Calculated properties

InGaZnO4 (R3m) with Lu on 25% of the Ga sites (3.1×10²¹ cm⁻³), crystal with Ga and Zn in separate layers, periodic array of neutral dopants, at the undoped r2SCAN lattice, no spin-orbit coupling by TASK on r2SCAN geometries (remark: not checked against measurements) -> conduction electron group velocity as a fraction of the undoped band's at the filling level for one electron per dopant atom, corrected for folding by the dopant superlattice 1.04, unfolded conduction-band spectral weight at the Fermi level expected for one electron per dopant 91 %, contribution of lutetium orbitals to the conduction band at the hypothetical Fermi surface for one electron per dopant 1.7 %, contribution of the replaced host atom to the conduction band before doping, at the Fermi level for one electron per dopant 4.8 %
ZnO (P63mc) with Si on 6.25% of the Zn sites (2.6×10²¹ cm⁻³), periodic array of neutral dopants, at the undoped r2SCAN lattice, no spin-orbit coupling by r²SCAN (remark: not checked against measurements) -> Fermi-surface band velocity as a fraction of the undoped band's, corrected for folding by the dopant superlattice 0.96, spectral weight retained by the unfolded band at EF 75 %, Si-projected weight of the band at EF 1.9 %, projected weight of the undoped band on the atom to be replaced, at the Fermi surface 2.5 %
Ge (Fd-3m) with B on 3.12% of the Ge sites (1.4×10²¹ cm⁻³), periodic array of neutral dopants, at the undoped r2SCAN lattice, no spin-orbit coupling, conduction band edge taken at L by LAK on r2SCAN geometries (remark: not checked against measurements) -> Fermi-surface band velocity as a fraction of the undoped band's, corrected for folding by the dopant superlattice 0.98, spectral weight retained by the unfolded band at EF 98 %, B-projected weight of the band at EF 2.3 %, projected weight of the undoped band on the atom to be replaced, at the Fermi surface 3.1 %
3C-SiC:Ge (F-43m, [Ge] = 1.8×10²¹ cm⁻³, 3.7% of C sites), periodic array of neutral dopants, at the undoped r2SCAN lattice, no spin-orbit coupling by LAK on r2SCAN geometries (remark: not checked against measurements) -> conduction electron group velocity as a fraction of the undoped band's at the filling level for one electron per dopant atom, corrected for folding by the dopant superlattice 1, unfolded conduction-band spectral weight at the Fermi level expected for one electron per dopant 92 %, contribution of germanium orbitals to the conduction band at the hypothetical Fermi surface for one electron per dopant 3.3 %, contribution of the replaced host atom to the conduction band before doping, at the Fermi level for one electron per dopant 1.1 %
In2O3 (Ia-3) with Sn on 3.12% of the In sites (9.5×10²⁰ cm⁻³), periodic array of neutral dopants, site beside 6 O, at the undoped r2SCAN lattice, site symmetry -3, no spin-orbit coupling by LAK on r2SCAN geometries (remark: not checked against measurements; another form is close in energy, and other methods may prefer it) -> Fermi-surface band velocity as a fraction of the undoped band's, corrected for folding by the dopant superlattice 1, spectral weight retained by the unfolded band at EF 98 %, Sn-projected weight of the band at EF 2.8 %, projected weight of the undoped band on the atom to be replaced, at the Fermi surface 1.8 %
H-doped β-Ga2O3 (C2/m, 2.78% of O sites substituted, 1.6×10²¹ cm⁻³), periodic array of neutral dopants, site beside 3 Ga (1 of them tetrahedral), at the undoped r2SCAN lattice, site symmetry m, no spin-orbit coupling by HSE06 on r2SCAN geometries (remark: not checked against measurements; another form is close in energy, and other methods may prefer it) -> Fermi-surface band velocity as a fraction of the undoped band's, corrected for folding by the dopant superlattice 0.80, spectral weight retained by the unfolded band at EF 74 %, H-projected weight of the band at EF 0.7 %, projected weight of the undoped band on the atom to be replaced, at the Fermi surface 1.5 %
bulk GaAs (F-43m) in which 3.7% of the gallium sites are occupied by zinc (impurity density 8.1×10²⁰ cm⁻³), periodic array of neutral dopants, at the undoped r2SCAN lattice, no spin-orbit coupling by HSE06 on r2SCAN geometries (remark: not checked against measurements) -> Fermi-surface band velocity as a fraction of the undoped band's, corrected for folding by the dopant superlattice 1, spectral weight retained by the unfolded band at EF 96 %, Zn-projected weight of the band at EF 2.4 %, projected weight of the undoped band on the atom to be replaced, at the Fermi surface 1.0 %
P63mc ZnO containing 1.2×10²¹ cm⁻³ of Ga_Zn substitutional defects (2.78% of Zn sites), periodic array of neutral dopants, at the undoped r2SCAN lattice, no spin-orbit coupling by LAK on r2SCAN geometries (remark: not checked against measurements) -> Fermi-surface band velocity as a fraction of the undoped band's, corrected for folding by the dopant superlattice 1, spectral weight retained by the unfolded band at EF 98 %, Ga-projected weight of the band at EF 2.2 %, projected weight of the undoped band on the atom to be replaced, at the Fermi surface 1.2 %
InGaZnO4 (R3m) with S on 6.25% of the O sites (3.1×10²¹ cm⁻³), crystal with Ga and Zn in separate layers, periodic array of neutral dopants, site beside 1 Ga and 3 Zn, at the undoped r2SCAN lattice, site symmetry 3m, no spin-orbit coupling by HSE06 on r2SCAN geometries (remark: not checked against measurements; another form is close in energy, and other methods may prefer it) -> conduction electron group velocity as a fraction of the undoped band's at the filling level for one electron per dopant atom, corrected for folding by the dopant superlattice 1, unfolded conduction-band spectral weight at the Fermi level expected for one electron per dopant 92 %, contribution of sulfur orbitals to the conduction band at the hypothetical Fermi surface for one electron per dopant 2.5 %, contribution of the replaced host atom to the conduction band before doping, at the Fermi level for one electron per dopant 2.5 %
Ge (Fd-3m) with Al on 3.12% of the Ge sites (1.4×10²¹ cm⁻³), periodic array of neutral dopants, at the undoped r2SCAN lattice, no spin-orbit coupling, conduction band edge taken at L by TASK on r2SCAN geometries (remark: not checked against measurements) -> Fermi-surface band velocity as a fraction of the undoped band's, corrected for folding by the dopant superlattice 0.98, spectral weight retained by the unfolded band at EF 92 %, Al-projected weight of the band at EF 3.0 %, projected weight of the undoped band on the atom to be replaced, at the Fermi surface 3.1 %
gallium-doped germanium (Fd-3m) with a substitutional dopant concentration of 3.4×10²⁰ cm⁻³ (0.781 at.%), periodic array of neutral dopants, at the undoped r2SCAN lattice, no spin-orbit coupling, conduction band edge taken at L by r²SCAN (remark: not checked against measurements) -> Fermi-surface band velocity as a fraction of the undoped band's, corrected for folding by the dopant superlattice 0.99, spectral weight retained by the unfolded band at EF 97 %, Ga-projected weight of the band at EF 1.6 %, projected weight of the undoped band on the atom to be replaced, at the Fermi surface 0.8 %
3C-SiC:As (F-43m, [As] = 3.0×10²¹ cm⁻³, 6.25% of Si sites), periodic array of neutral dopants, at the undoped r2SCAN lattice, no spin-orbit coupling by r²SCAN (remark: not checked against measurements) -> Fermi-surface band velocity as a fraction of the undoped band's, corrected for folding by the dopant superlattice 0.97, spectral weight retained by the unfolded band at EF 99 %, As-projected weight of the band at EF 8.2 %, projected weight of the undoped band on the atom to be replaced, at the Fermi surface 4.7 %
C-doped Ge (Fd-3m, 3.12 at.% substitutional C, 1.4×10²¹ cm⁻³), periodic array of neutral dopants, at the undoped r2SCAN lattice, no spin-orbit coupling, conduction band edge taken at L by LAK on r2SCAN geometries (remark: not checked against measurements) -> conduction electron group velocity as a fraction of the undoped band's at the filling level for one electron per dopant atom, corrected for folding by the dopant superlattice 0.93, unfolded conduction-band spectral weight at the Fermi level expected for one electron per dopant 71 %, contribution of carbon orbitals to the conduction band at the hypothetical Fermi surface for one electron per dopant 6.3 %, contribution of the replaced host atom to the conduction band before doping, at the Fermi level for one electron per dopant 3.1 %
bulk InAs (F-43m) in which 3.7% of the indium sites are occupied by beryllium (impurity density 6.6×10²⁰ cm⁻³), periodic array of neutral dopants, at the undoped r2SCAN+rVV10 lattice, no spin-orbit coupling by r²SCAN (remark: not checked against measurements) -> Fermi-surface band velocity as a fraction of the undoped band's, corrected for folding by the dopant superlattice 0.97, spectral weight retained by the unfolded band at EF 98 %, Be-projected weight of the band at EF 0.4 %, projected weight of the undoped band on the atom to be replaced, at the Fermi surface 1.0 %
2H-MoSe2 (space group P63/mmc) with As replacing 1% of the Se atoms (3.2×10²⁰ cm⁻³), bulk layered crystal, periodic array of neutral dopants, at the undoped r2SCAN+rVV10 lattice, no spin-orbit coupling by TASK on r2SCAN+rVV10 geometries (remark: not checked against measurements) -> Fermi-surface band velocity as a fraction of the undoped band's, corrected for folding by the dopant superlattice 0.95, spectral weight retained by the unfolded band at EF 80 %, As-projected weight of the band at EF 3.5 %, projected weight of the undoped band on the atom to be replaced, at the Fermi surface 0.3 %
bulk InAs (F-43m) in which 3.12% of the arsenic sites are occupied by silicon (impurity density 5.6×10²⁰ cm⁻³), periodic array of neutral dopants, at the undoped r2SCAN+rVV10 lattice, no spin-orbit coupling by TASK on r2SCAN geometries (remark: not checked against measurements) -> Fermi-surface band velocity as a fraction of the undoped band's, corrected for folding by the dopant superlattice 1.01, spectral weight retained by the unfolded band at EF 90 %, Si-projected weight of the band at EF 4.9 %, projected weight of the undoped band on the atom to be replaced, at the Fermi surface 2.3 %
GaN (P63mc) with Ge on 1.39% of the N sites (6.1×10²⁰ cm⁻³), periodic array of neutral dopants, at the undoped r2SCAN lattice, no spin-orbit coupling by LAK on r2SCAN geometries (remark: not checked against measurements) -> band velocity relative to the undoped band's (corrected for the array's band folding, valence band, at the level that one hole per dopant would reach) 0.97, Bloch spectral weight retained by the unfolded valence band at the level corresponding to one hole per dopant 68 %, share of the band on Ge (valence band, at the level that one hole per dopant would reach) 0.2 %, share of the band on the replaced atom before doping (valence band, at the level that one hole per dopant would reach) 1.1 %
P42/mnm phase of SnO2 containing 1.7×10²¹ hafnium atoms per cm³ in place of 6.25% of its tin atoms, periodic array of neutral dopants, at the undoped r2SCAN lattice, no spin-orbit coupling by HSE06 on r2SCAN geometries (remark: not checked against measurements) -> conduction electron group velocity as a fraction of the undoped band's at the filling level for one electron per dopant atom, corrected for folding by the dopant superlattice 0.98, unfolded conduction-band spectral weight at the Fermi level expected for one electron per dopant 94 %, contribution of hafnium orbitals to the conduction band at the hypothetical Fermi surface for one electron per dopant 0.8 %, contribution of the replaced host atom to the conduction band before doping, at the Fermi level for one electron per dopant 3.3 %
InP (F-43m) with Mg on 3.12% of the In sites (6.1×10²⁰ cm⁻³), periodic array of neutral dopants, at the undoped r2SCAN+rVV10 lattice, no spin-orbit coupling by r²SCAN (remark: not checked against measurements) -> Fermi-surface band velocity as a fraction of the undoped band's, corrected for folding by the dopant superlattice 0.97, spectral weight retained by the unfolded band at EF 98 %, Mg-projected weight of the band at EF 0.3 %, projected weight of the undoped band on the atom to be replaced, at the Fermi surface 0.8 %
P42/mnm phase of SnO2 containing 1.7×10²¹ antimony atoms per cm³ in place of 6.25% of its tin atoms, periodic array of neutral dopants, at the undoped r2SCAN lattice, no spin-orbit coupling by TASK on r2SCAN geometries (remark: not checked against measurements) -> Fermi-surface band velocity as a fraction of the undoped band's, corrected for folding by the dopant superlattice 1.01, spectral weight retained by the unfolded band at EF 86 %, Sb-projected weight of the band at EF 14 %, projected weight of the undoped band on the atom to be replaced, at the Fermi surface 3.3 %
InAs (F-43m) with Se on 1.56% of the As sites (2.8×10²⁰ cm⁻³), periodic array of neutral dopants, at the undoped r2SCAN+rVV10 lattice, no spin-orbit coupling by TASK on r2SCAN geometries (remark: not checked against measurements) -> Fermi-surface band velocity as a fraction of the undoped band's, corrected for folding by the dopant superlattice 0.99, spectral weight retained by the unfolded band at EF 98 %, Se-projected weight of the band at EF 1.8 %, projected weight of the undoped band on the atom to be replaced, at the Fermi surface 0.7 %
bulk InP (F-43m) in which 3.7% of the indium sites are occupied by beryllium (impurity density 7.3×10²⁰ cm⁻³), periodic array of neutral dopants, at the undoped r2SCAN+rVV10 lattice, no spin-orbit coupling by r²SCAN (remark: not checked against measurements) -> Fermi-surface band velocity as a fraction of the undoped band's, corrected for folding by the dopant superlattice 0.97, spectral weight retained by the unfolded band at EF 98 %, Be-projected weight of the band at EF 0.5 %, projected weight of the undoped band on the atom to be replaced, at the Fermi surface 1.0 %
3C-SiC:B (F-43m, [B] = 1.5×10²¹ cm⁻³, 3.12% of Si sites), periodic array of neutral dopants, at the undoped r2SCAN lattice, no spin-orbit coupling by r²SCAN (remark: not checked against measurements) -> Fermi-surface band velocity as a fraction of the undoped band's, corrected for folding by the dopant superlattice 1, spectral weight retained by the unfolded band at EF 95 %, B-projected weight of the band at EF 1.8 %, projected weight of the undoped band on the atom to be replaced, at the Fermi surface 0.8 %
2H polytype of WSe2 (P63/mmc) with tantalum replacing 12.5% of the tungsten (2.0×10²¹ dopant atoms per cm³), bulk layered crystal, periodic array of neutral dopants, at the undoped r2SCAN+rVV10 lattice, no spin-orbit coupling by HSE06 on r2SCAN+rVV10 geometries (remark: not checked against measurements) -> Fermi-surface band velocity as a fraction of the undoped band's, corrected for folding by the dopant superlattice 1.06, spectral weight retained by the unfolded band at EF 84 %, Ta-projected weight of the band at EF 12 %, projected weight of the undoped band on the atom to be replaced, at the Fermi surface 9.4 %